Computed values

At the r2SCAN level, an O atom (bonded to 2 In and 1 Ga at 1.93 to 2.15 Å) in amorphous In-Ga oxide (In:Ga = 2:1) (defect-free, quenched sample 8) (remark: such values missed their lab check; a learned potential made the glass) shows a ¹⁷O C_Q of 3.77 MHz and a quadrupolar asymmetry parameter ηQ of 0.58.
At the LAK on r2SCAN geometries level, an O atom (bonded to 2 In and 1 Ga; 2.75 Å from the defect) at interstitial H (charge +1; as a hydroxyl; nearest metals Zn at 2.5 Å, In at 2.7 Å, In at 2.8 Å, In at 2.8 Å and In at 3.4 Å) in amorphous In-Ga-Zn oxide (In:Ga:Zn = 10:1:1) (remark: such values missed their lab check; a learned potential made the glass) shows a ¹⁷O C_Q of 4.45 MHz.
According to r2SCAN, an O atom (bonded to 2 In and 1 Zn; 2.55 Å from the defect) at an O vacancy with one H 2.4 Å away (charge -1; as H on metal; the missing O was bonded to 2 In, 1 Ga and 1 Zn; the metals nearest to the vacant site are In at 1.5 Å, In at 1.8 Å, Zn at 2.6 Å, Ga at 2.9 Å and Zn at 3.7 Å) in a-InGaZnO (In:Ga:Zn = 5:1:3) (remark: such values missed their lab check; a learned potential made the glass; it may ionize in a larger cell; metals trap two of the electrons, and in HSE06 such forms are almost never as stable as charge +1) has a ¹⁷O C_Q of 5.05 MHz and a quadrupolar asymmetry parameter ηQ of 0.41.
At the LAK on r2SCAN geometries level, an O atom (bonded to 2 Ga and 1 Zn; 3.88 Å from the defect) at interstitial H (charge +1; as a hydroxyl; nearest metals Ga at 2.3 Å, Zn at 2.5 Å, Zn at 2.5 Å, Ga at 2.9 Å and Ga at 3.1 Å) in non-crystalline Ga-Zn oxide of metal composition Ga:Zn = 2:1 (remark: such values missed their lab check; a learned potential made the glass) shows a ¹⁷O C_Q of 4.88 MHz.
At the r2SCAN level, an O atom (bonded to 3 Ga at 1.84 to 1.93 Å) in amorphous In-Ga oxide (In:Ga = 1:2) (defect-free, quenched sample 7) (remark: such values missed their lab check; a learned potential made the glass) shows a ¹⁷O C_Q of 6.66 MHz and a quadrupolar asymmetry parameter ηQ of 0.38.
According to LAK on r2SCAN geometries, an O atom (bonded to 2 Ga and 1 Zn; 3.51 Å from the defect) at interstitial H (charge -1; as a hydroxyl; nearest metals Zn at 2.4 Å, Zn at 2.5 Å, Ga at 2.6 Å, Ga at 2.8 Å and Zn at 3.0 Å) in non-crystalline Ga-Zn oxide of metal composition Ga:Zn = 1:1 (remark: such values missed their lab check; a learned potential made the glass; metals trap two of the electrons; includes a lasting rearrangement of the glass) has a ¹⁷O C_Q of -4.76 MHz.
At the r2SCAN level, an O atom (bonded to 2 Ga and 2 Zn; 2.97 Å from the defect) at an O vacancy (charge 0; the missing O was bonded to 2 Ga and 1 Zn; nearest metals Ga at 1.5 Å, Ga at 1.5 Å, Zn at 2.1 Å, Zn at 3.0 Å and Zn at 3.4 Å) in amorphous Ga-Zn oxide (Ga:Zn = 1:5) (remark: such values missed their lab check; a learned potential made the glass; the sign means little, as η is near 1) shows a ¹⁷O C_Q of 2.79 MHz and a quadrupolar asymmetry parameter ηQ of 0.98.
At the r2SCAN level, an O atom (bonded to 1 In, 1 Ga and 2 Zn; 2.76 Å from the defect) at an O vacancy holding two H (charge +2; as one H on metal and a hydroxyl; the missing O was bonded to 1 Ga and 3 Zn; nearest metals Ga at 1.6 Å, Zn at 2.1 Å, Zn at 2.1 Å, Zn at 2.6 Å and In at 3.4 Å) in a-InGaZnO (In:Ga:Zn = 1:3:6) (remark: such values missed their lab check; a learned potential made the glass) shows a ¹⁷O C_Q of -3.16 MHz and a quadrupolar asymmetry parameter ηQ of 0.14.
At the LAK on r2SCAN geometries level, an O atom (bonded to 1 In and 3 Zn; 3.11 Å from the defect) at an O vacancy holding one H (charge +1; as H on metal; the missing O was bonded to 1 In, 1 Ga and 1 Zn; nearest metals Zn at 1.9 Å, In at 2.2 Å, In at 3.0 Å, Zn at 3.1 Å and Zn at 3.1 Å) in a-InGaZnO (In:Ga:Zn = 2:1:3) (remark: such values missed their lab check; a learned potential made the glass; includes a lasting rearrangement of the glass; the sign means little, as η is near 1) shows a ¹⁷O C_Q of 1.73 MHz.
At the LAK on r2SCAN geometries level, an O atom (bonded to 2 In and 2 Zn; 3.10 Å from the defect) at an O vacancy (charge 0; the missing O was bonded to 2 In and 2 Zn; nearest metals In at 1.7 Å, Zn at 2.1 Å, Zn at 2.4 Å, In at 2.6 Å and Zn at 3.2 Å) in amorphous In-Zn oxide (In:Zn = 1:2) (remark: such values missed their lab check; a learned potential made the glass; it may ionize in a larger cell) shows a ¹⁷O C_Q of 1.77 MHz.
According to LAK on r2SCAN geometries, an O atom (bonded to 4 In; to 3 In without the defect; 2.87 Å from the defect) at an O vacancy holding one H (charge -1; as H on metal; the missing O was bonded to 4 In; nearest metals In at 1.9 Å, In at 2.2 Å, In at 2.4 Å, In at 2.4 Å and In at 3.4 Å) in amorphous In₂O₃ (remark: such values missed their lab check; a learned potential made the glass; it may ionize in a larger cell; metals trap two of the electrons, and in HSE06 such forms are almost never as stable as charge +1; includes a lasting rearrangement of the glass) has a ¹⁷O C_Q of 4.25 MHz.
At the r2SCAN level, an O atom (bonded to 3 Ga; 3.14 Å from the defect) at interstitial H (charge -1; as a hydroxyl; nearest metals Ga at 2.4 Å, Ga at 2.4 Å, Ga at 2.5 Å, Ga at 3.0 Å and Ga at 3.2 Å) in amorphous Ga₂O₃ (remark: such values missed their lab check; a learned potential made the glass; metals trap two of the electrons) shows a ¹⁷O C_Q of 5.13 MHz and a quadrupolar asymmetry parameter ηQ of 0.34.
At the LAK on r2SCAN geometries level, an O atom (bonded to 2 In and 1 Ga; 2.99 Å from the defect) at an O vacancy (charge 0; the missing O was bonded to 2 In and 1 Ga; nearest metals In at 1.7 Å, In at 1.9 Å, Ga at 2.6 Å, Ga at 3.1 Å and Ga at 3.4 Å) in amorphous In-Ga-Zn oxide (In:Ga:Zn = 3:2:1) (remark: such values missed their lab check; a learned potential made the glass) shows a ¹⁷O C_Q of 4.42 MHz.
According to HSE06 on r2SCAN geometries, an O atom (bonded to 4 In; 3.23 Å from the defect) at an O vacancy (charge +2; the missing O was bonded to 3 In; nearest metals In at 2.3 Å, In at 2.5 Å, In at 3.0 Å, In at 3.6 Å and In at 3.7 Å) in non-crystalline In-Zn oxide of metal composition In:Zn = 5:1 (remark: such values missed their lab check; a learned potential made the glass; includes a lasting rearrangement of the glass) has a ¹⁷O C_Q of 1.89 MHz.
At the LAK on r2SCAN geometries level, an O atom (bonded to 3 In and 1 Zn; 2.51 Å from the defect) at an O vacancy holding two H (charge 0; as two H on metals; the missing O was bonded to 1 In, 1 Ga and 2 Zn; nearest metals Ga at 1.6 Å, Zn at 1.9 Å, In at 2.5 Å, Zn at 2.7 Å and Zn at 3.4 Å) in a-InGaZnO (In:Ga:Zn = 4:2:3) (remark: such values missed their lab check; a learned potential made the glass) shows a ¹⁷O C_Q of 3.63 MHz.
According to LAK on r2SCAN geometries, an O atom (bonded to 4 In; 2.50 Å from the defect) at an O vacancy with one H 2.6 Å away (charge -1; as H on metal; the missing O was bonded to 3 In; the metals nearest to the vacant site are In at 1.7 Å, In at 1.8 Å, In at 2.3 Å, In at 3.1 Å and Ga at 3.4 Å) in a-InGaZnO (In:Ga:Zn = 2:1:1) (remark: such values missed their lab check; a learned potential made the glass; it may ionize in a larger cell; metals trap two of the electrons, and in HSE06 such forms are almost never as stable as charge +1) has a ¹⁷O C_Q of 2.80 MHz.